{"formula": "Ca₂LaBiO₆", "sg": "R-3, no. 148", "xc": "DFT-r2SCAN", "energy separation ΔE to the next valence band [eV]": 0.00}
{"formula": "Mg₄SnGe", "sg": "P4/mmm, no. 123", "xc": "DFT-r2SCAN", "energy separation ΔE to the next valence band [eV]": 0.00}